Calculated properties

crystal, symmetry, case, theory, remark, result
baddeleyite-type hafnia, -, "pair made of Ba at the Hf position and Ta at the Hf position (BaHf–TaHf), net magnetization 0 μB (q = -1), 1 μB (q = -2)", DFT-HSE06, "such barriers missed their lab check, and real ones can be far lower", "classical electron trapping barrier from configuration-coordinate potential energy curves, defect charge -1 before capture 0.01 eV; activation barrier for capture of an electron at charge -1, Marcus model 0.01 eV"
clean m-ZrO2(-111), -, "F atom (in C5HF6O2; bonded to C; one of 6 alike) of reacted hexafluoroacetylacetone (enol) (split into C5HF6O2 (on Zr) and H (on O)), adsorption density 0.75 nm⁻²", HSE06 ΔSCF on r2SCAN+rVV10 geometries, not checked against measurements; other products may be lower, "core-level F 1s binding-energy shift relative to F bonded to C in gaseous Hhfac, a mean over 6 such atoms -1.21 eV"
SiO2 on Si(110), -, O atom (bonded to 1 P at 1.59 Å and 1 Si at 1.60 Å with an angle of 166°; bonded to the added P; 4.0 Å into the amorphous SiO2 from the interface) at a Si dangling bond (backed by three O) with P in place of the Si (charge 0; 4.3 Å into the amorphous SiO2 from the interface) in a stack, PBEsol ΔSCF on HSE06 geometries, atoms' shifts narrowly missed their lab check; one small model of the interface, O 1s chemical shift relative to the same atom in the absence of the defect 0.04 eV; O 1s initial-state shift referenced to the same atom without the defect 0.29 eV; final-state contribution to the O 1s core-level shift relative to the same atom without the defect -0.25 eV
(0001) face of beta-Si3N4 bearing 6.0 fluorine atoms and 6.0 NH groups per square nanometer, -, "etch step (*N)2(*NH)SiF + HF(g) + NH3(g) → (*N)(*NH)SiF2 + *NH + NH3(g) (HF breaking the Si-N back bond (to *N), with NH3 as the proton's relay), 1.50 nm² slab model", r2SCAN+rVV10, not checked against measurements, co-adsorption energy of the two reactant molecules (negative if bound) -1.27 eV
net deposition reaction MoBr4 (g) + 4 SiH2I2 (g) -> MoSi2 (s) + 2 SiBr2 (g) + 8 HI (g), -, -, rev-vdW-DF2, "this method missed its lab check, putting depositions too far uphill", "electronic energy change of the reaction, ΔE 3.91 eV; Δ_rG at 200 °C, p_i = 1 bar for every gas 0.58 eV; Δ_rG at 300 °C, p_i = 1 bar for every gas -0.02 eV; Δ_rG at 400 °C, p_i = 1 bar for every gas -0.63 eV"
gas-phase abstraction Rh(EtCp)(CO)2 + CH3 → Rh(cyclo[C(CHCH3)CHCHCHCH])(CO)2 + CH4, -, -, ωB97X-D3(BJ), -, S(TS) − S(separated reactants) at 298 K and 1 bar on the doublet spin surface -137.5 J/(mol K); vibrational zero-point component of Δ‡H on the doublet PES referenced to the separated reactants -3.2 kJ mol⁻¹
platinum dialuminide (PtAl2), Fm-3m, "Cr at the Al position (CrAl), rich limits from the elemental reference phases or the onset of spontaneous vacancy formation, neglecting secondary compound phases", optB86b-vdW on r2SCAN geometries, not checked against measurements, "solution energy of Cr under Pt-rich conditions, relative to bulk Cr 0.61 eV; solution energy of Cr under Al-rich conditions, relative to bulk Cr 1.93 eV"
first transition state in the aqueous cleavage of the Si-O bond of Si(OSiH3)2F-OSiH3 (a cluster model of SiO2) by NH2OH (by its O), -, "3 further explicit waters, etchant at 1 mol/L, associative path; at this point: Si-O forms", B3LYP-D4/C-PCM, -, silicon–oxygen separation along the bond to the leaving group 1.626 Å; magnitude of the imaginary vibrational frequency 109 1/cm; Si···O distance for the bond being formed 2.396 Å; entering group–reaction centre–leaving group angle 79 deg
Aurivillius-phase strontium bismuth tantalate, Cmc21, Ir at the Sr position (IrSr), DFT-r2SCAN, -, nearest-neighbor Ir-O distance (charge state -1) 2.05 Å; off-centre displacement of the Ir atom at charge -1 1.11 Å
reactant complex of the gas-phase ligand exchange Sc(Me-amd)Cp2 + BH3 → ScHCp2 + BH2N(C(CH3)(NCH3))(CH3), -, "singlet; Me-amd: N,N'-dimethylacetamidinate", PBE0-D3(BJ)//ωB97X-D3(BJ), not checked against measurements, H − H(separated reactants) at 298 K -105.8 kJ mol⁻¹
rock salt ZnO with La on 12.5% of the cation sites and compensating vacancies on 6.25% of the cation sites, -, "stress-free, one quasi-random Zn39La6O48 cell", HSE06 on r2SCAN+rVV10 geometries, not checked against measurements, "valence band offset relative to the wurtzite phase (anion-aligned) -0.06 eV; shift of the conduction band minimum from its wurtzite-phase value, referenced to the anions 0.22 eV"
gas-phase dissociative electron attachment e⁻ + CrO2H(NMe2) → CrO2H + NMe2⁻, -, -, B2GP-PLYP-D3(BJ)//ωB97X-D3(BJ), not checked against measurements; the double hybrid and the other functionals disagree; spin-contaminated, reaction threshold energy from thermochemistry at 0 K 5.49 eV
the gas-phase protolysis Rh(EtCp)(cod) + CH3OH → Rh(CH3O)(cod) + EtCpH, -, "EtCpH: 1-ethylcyclopentadiene, cod: 1,5-cyclooctadiene", ωB97X-D3(BJ), -, R_Rh–C (reacting bond in reactant 1) 2.21 Å; Mayer bond order of the first reactant's reacting rhodium–carbon bond 1.80; Hirshfeld charge q_Rh in reactant 1 0.35 e; length of the reacting H–O bond in the second reactant 0.96 Å; Mayer bond order of the second reactant's reacting hydrogen–oxygen bond 0.98
"near-interfacial germanium vacancy in a SiO2/Si0.75Ge0.25 heterostructure ((110) orientation, Si0.75Ge0.25 strained to match Si)", -, "2.9 Å from interface 1 on the Si0.75Ge0.25 side, at a site with 1 Ge and 3 Si nearest neighbours", DFT-HSE06, one site in one model; this method missed its lab check, "isotropic hyperfine coupling constant A_iso of the 29Si nucleus with the most spin density, charge state -1 -305.6 MHz"
bare Ru(0001) surface, -, "band of the antisymmetric C-H stretch of CH3 bonded to C (2 modes per cell) at the reacting site before the step Et* + H* → C2H6 (earlier: C2H6 dissociates at a bond to H), A_cell = 1.0 nm²", rev-vdW-DF2, not checked against measurements, IR intensity per cell from the dynamic dipole normal to the surface 2.7 km/mol
bare β-Ga2O3(010), -, "ordered monolayer of the thiol C6H6S (R-SH → RS* + H*, R = phenyl, H* on a surface anion), 2.91 molecules per nm², 2 per cell", r2SCAN+rVV10 on rev-vdW-DF2 geometries, this kind of calculation missed its lab check; such changes were mostly too negative, "work function shift ΔΦ on coating (vacuum-level step, excluding band bending) -1.04 eV"
O-site N with added F close to the a-HfO2/a-In2O3 interface, -, "0.6 Å deep in a-In2O3, measured from interface 1", DFT-r2SCAN, one site in one model; includes a wider rearrangement of the stack; the defect moves or rebonds away from this site; an unsure charge correction; its depth differs with its charge; not checked against measurements, "binding energy with respect to atomic F (positive = exothermic binding), q = +4 → +4 4.79 eV; binding energy with respect to atomic F (positive = exothermic binding), q = +3 → +3 4.58 eV"
A-type lanthana, -, "pair made of Ge at the La position and Si at the La position (GeLa–SiLa), charge +1, spin 1/2, about C1 symmetry, nucleus: La with 7 O at 2.33 to 2.76 Å, 3.44 Å from the atom with the most spin, mean of 2 alike", r2SCAN on HSE06 geometries, this charge is never the stable one; the isotropic part lacks core polarization, ¹³⁹La Fermi contact hyperfine coupling 18.8 MHz; anisotropic ¹³⁹La hyperfine coupling constant b (A∥ = a + 2b) 2.08 MHz
rhodium silicide (RhSi), Pnma, "S_i migration, S kicks out Si and takes its lattice site en route", r2SCAN+rVV10 on rescaled r2SCAN geometries, not checked against measurements, classical migration barrier in the [010] direction (no zero-point correction) 1.36 eV; activation energy for migration parallel to [010] including r2SCAN zero-point energy 1.32 eV
substitutional Cl on the O site in amorphous In-Ga-O (In:Ga = 1:1), -, "charge +1, as a chloride ion, with Cl bonded to Ga at 2.33 Å, Ga at 2.35 Å", DFT-r2SCAN, a learned potential made the glass, highest harmonic frequency from a partial Hessian of the defect atoms only 288 1/cm; Bader charge on that Cl atom -0.66 e
Ge4SeS3, P-1, "F at the S position (FS), ordered alloy, Wyckoff site 2i with 3 Ge neighbors at an average distance of 2.44 Å, chemical potentials of the pure elements", rev-vdW-DF2 with HSE06 band edges, not checked against measurements, formation energy (E_F = E_g/2) -1.42 eV; most stable charge state with the Fermi level at midgap 1 e
BiRh(O2CCF3)4(s), -, "molecular crystal, C₂ᵥ⁹ (Pna2₁), Z = 4", rev-vdW-DF2, -, smallest intermolecular Rh–O separation 2.61 Å
sinoite (disilicon dinitride oxide), -, "pair made of F at the O position and antisite N on the O sublattice (FO–NO), charge +1, spin 1/2, about Cs symmetry, nucleus: N with 2 Si at 1.70 Å, part of the defect and with the most spin", DFT-HSE06, -, nitrogen-14 hyperfine interaction tensor eigenvalue closest to zero -11.3 MHz; ¹⁴N A-tensor eigenvalue of intermediate magnitude -12.6 MHz; principal ¹⁴N hyperfine coupling constant of largest magnitude 103 MHz; core-polarization contribution to the ¹⁴N isotropic hyperfine coupling constant -37.8 MHz
amorphous In-Ga-Zn oxide (In:Ga:Zn = 2:1:3), -, O atom (of those within 4 Å) whose 1s level changes most at an O vacancy (charge +2), LAK with a full core hole on r2SCAN geometries, such values missed their lab check; a learned potential made the glass; some sites include a lasting rearrangement of the glass, "photon energy at which the O K-edge absorption cross-section rises to 0.25 Mb (mean of 30 sites, 1 eV broadening, calibrated on the experimental ZnO peak) 531.57 eV; lower end of the range of oxygen K-edge onsets across 30 sites (defined at 0.25 Mb, 1 eV spectral broadening, energy axis calibrated with the measured ZnO peak) 530.75 eV; O K-edge onset (σ = 0.25 Mb, 1 eV broadening, calibrated to expt. ZnO peak, max. of 30 sites) 532.72 eV; 1σ dispersion in the onset position of the oxygen K absorption edge over 30 sites 0.44 eV; O K-edge absorption onset averaged over the 3 sites bonded to 3 In and 1 Zn (0.25 Mb threshold, 1 eV broadening, calibrated to the measured ZnO peak) 531.46 eV; arithmetic mean of the oxygen K-edge onsets of the 5 sites with bonds to 1 indium, 1 gallium and 2 zinc atoms (defined at 0.25 Mb, 1 eV spectral broadening, energy axis calibrated with the measured ZnO peak) 531.66 eV"